DFT-PBEsol gives Ni9Ga3B2C (#164) (remark: doubtful: the cell and its end members may not have kept one structure) a ΔE_mix vs. Pm-3m Ni3GaC and Pm-3m Ni3GaB of -1.099 meV per atom.